Simulation summary

Fr3CeF6 in C2/m was studied in r2SCAN+U, where its net magnetization equals 0.044 T. Ce4N2S3 in C2/m was studied in DFT (r2SCAN), where its mean Bader basin volume V_Bader of Ce equals 20.9 Å³, its mean Bader basin volume V_Bader of N equals 17.8 Å³ and its mean Bader basin volume V_Bader of S equals 31.7 Å³. YNiCuIn in F-43m was studied in DFT (r2SCAN), where its interband part of Im ε(ω) at a photon energy of 3 eV equals 6.7 and its interband part of Im ε(ω) at a photon energy of 5 eV equals 11. YZn2Si2 in I4/mmm was studied in DFT (r2SCAN), where its interband part of Im ε(ω) at a photon energy of 0.5 eV equals 26, its interband part of Im ε(ω) at a photon energy of 0.75 eV equals 30, its interband part of Im ε(ω) at a photon energy of 1 eV equals 30, its interband part of Im ε(ω) at a photon energy of 1.25 eV equals 28, its interband part of Im ε(ω) at a photon energy of 1.5 eV equals 28 and its interband part of Im ε(ω) at a photon energy of 2 eV equals 22. EuNiAl4Si2 in P4/mmm was studied in DFT (r2SCAN), where its europium site moment equals 6.77 Bohr magnetons. TiZn6Al in Cmmm was studied in DFT (r2SCAN) (remark: metallic, and in good metals electrons carry most of the heat), where its K/G equals 2.03, its longitudinal acoustic velocity equals 4.90 km/s, its shear sound velocity equals 2.67 km/s, its mean sound speed equals 2.98 km/s, its θD equals 362 K and its κL,min equals 0.95 W/m-K. Within DFT (r2SCAN), La3Co2Ga9 in Immm is found to have a heat of formation of -0.51 eV per atom. Within r2SCAN+rVV10, InZrTe2 in R3m is found to have a mean Bader basin volume V_Bader of In of 29.1 Å³, a mean Bader basin volume V_Bader of Zr of 15.7 Å³ and a mean Bader basin volume V_Bader of Te of 35.9 Å³. Within DFT (r2SCAN), PuSeS in P2_1/c is found to have a partial DOS of Pu 6d states at EF per eV and Pu atom of 0.097, a partial DOS of Pu 5f states at EF per eV and Pu atom of 1.57, a partial DOS of Se 4p states at EF per eV and Se atom of 0.18 and a partial DOS of S 3p states at EF per eV and S atom of 0.029. Within r2SCAN+rVV10, C4H10Cl4NbS2 in P2_1 is found to have a valence band effective density of states Nv at 300 K of 1.2e+21 per cm³, an energy separation to the next valence band of the same spin of 0.00 eV and an energy separation between the spin-up and spin-down valence-band maxima of 1.96 eV. Within DFT (r2SCAN), Sr2Ni4Ga3Ge in P-4m2 is found to have a number of electrons in occupied 3d states per Ni atom of 8.9, a centroid of the occupied Ni 3d PDOS (EF = 0) of -1.77 eV, a number of electrons in occupied 4s states per Ga atom of 1.4, a centroid of the occupied Ga 4s PDOS (EF = 0) of -6.49 eV, a number of electrons in occupied 4p states per Ga atom of 2.5 and a centroid of the occupied Ga 4p PDOS (EF = 0) of -2.57 eV. Within DFT (r2SCAN), BaCu2Ga5 in Immm is found to have a partial DOS of Ba 5d states at EF per eV and Ba atom of 0.36, a partial DOS of Cu 3d states at EF per eV and Cu atom of 0.12, a partial DOS of Ga 4s states at EF per eV and Ga atom of 0.086 and a partial DOS of Ga 4p states at EF per eV and Ga atom of 0.29. Within DFT (r2SCAN), RbKHgF6 in P3m1 is found to have a calculated E_gap of 1.10 eV. Within r2SCAN+rVV10, K2BaUTe4 in P2/m is found to have a volume of 39.4 A^3/atom. Ni2MnBr6 in C2/m was studied in r2SCAN+U+rVV10 shifted to the HSE06 gap, where its RI (long-wavelength limit) equals 2.03, its high-frequency dielectric constant ε∞ equals 4.13, its 589 nm refractive index equals 2.10, its Δn(λ → ∞) equals 0.073, its birefringence at 589 nm equals 0.088 and its Abbe number equals 20. Within r2SCAN+rVV10, C4H16In2N2S7Sb2 in C2/c is found to have a bulk modulus of 16 GPa. Within r2SCAN+rVV10 shifted to the HSE06 gap, Sb2OSeS in C2/m is found to have a RI (long-wavelength limit) of 3.11, a high-frequency dielectric constant ε∞ of 9.67, a 589 nm refractive index of 3.65, a Δn(λ → ∞) of 0.332, a birefringence at 589 nm of 0.590 and a direct absorption edge (α = 1 μm⁻¹) of 1.67 eV. Within DFT (r2SCAN), Y2CrZnAs2O2 in P-4m2 is found to have a heat of formation of -2.01 eV per atom. Within r2SCAN+rVV10, SnSbF5 in Pbcm is found to have a heat of formation of -2.49 eV per atom. Within r2SCAN+rVV10, Cs3DyEr2Te6 in C2/m is found to have a closest Er–Te contact distance of 3.07 angstrom, a closest Dy–Te contact distance of 3.09 angstrom and a closest Cs–Te contact distance of 3.76 angstrom. Nb4NiBi2 in I4/mcm was studied in DFT (r2SCAN), where its volume equals 19.9 A^3/atom. Within r2SCAN+rVV10, Ba3Ta2S8 in P2/m is found to have a splitting of the top two valence bands of 0.06 eV. SrPmAgTe3 in P2_1/m was studied in hybrid DFT (HSE06) (remark: 4f levels left out), where its calculated smallest direct gap equals 1.22 eV, its calculated band gap in the presence of spin-orbit coupling equals 0.99 eV and its calculated lowest direct bandgap including spin-orbit interaction equals 1.07 eV. Within r2SCAN shifted to the HSE06 gap, Rb2BaAs2O6 in C2/m is found to have a RI (long-wavelength limit) of 1.71, a high-frequency dielectric constant ε∞ of 2.94, a 589 nm refractive index of 1.74, a Δn(λ → ∞) of 0.039, a birefringence at 589 nm of 0.054 and an Abbe number of 36. CsZnP3O9 in R3 was studied in DFT (r2SCAN), where its electron band mass equals 0.52 mₑ. Cu4InGa in C2/m was studied in DFT (r2SCAN), where its number of electrons in occupied 4s states per Ga atom equals 1.3, its centroid of the occupied Ga 4s PDOS (EF = 0) equals -6.52 eV, its number of electrons in occupied 4p states per Ga atom equals 2.5 and its centroid of the occupied Ga 4p PDOS (EF = 0) equals -3.74 eV. Within DFT (r2SCAN), SrOsF6 in P-1 is found to have an energy above the convex hull of 0.0 meV/atom, a cohesive energy (E_coh) of 4.69 eV per atom, a calculated density of 6.27 g/cc and a DFT+SOC formation energy of -2.801 eV per atom. CaCoC2 in Amm2 was studied in DFT (r2SCAN), where its number of electrons in occupied 3d states per Co atom equals 7.8, its centroid of the occupied Co 3d PDOS (EF = 0) equals -2.06 eV, its number of electrons in occupied 2p states per C atom equals 3.5 and its centroid of the occupied C 2p PDOS (EF = 0) equals -4.80 eV. FeSb2O6 in P42/mnm was studied in r2SCAN+U, where its main component Vzz of the EFG tensor at Fe equals 17.7 ×10²¹ V/m², its EFG asymmetry parameter η at the Fe site equals 0.10, its main component Vzz of the EFG tensor at Sb equals 3.18 ×10²¹ V/m², its EFG asymmetry parameter η at the Sb site equals 0.95, its abs(CQ) for Sb equals 41.7 MHz and its highest Sb NQR frequency equals 11.1 MHz. Within hybrid DFT (HSE06), Pa(HPO3)2 in P-3m1 is found to have a calculated smallest direct gap of 3.54 eV. Within r2SCAN+rVV10, La4BiTe2Se in P2/m is found to have a lightness (L*) of 57, a redness (a*) of -2, a yellowness (b*) of -4 and a CIELAB chroma of 4. Within r2SCAN+rVV10, Cs4Sc3NpSe8 in R-3m is found to have an absolute value of the spin moment μS at the Np site (SOC included) of 3.52 Bohr magnetons and a total ms (with SOC) of 3.87 μB per formula unit.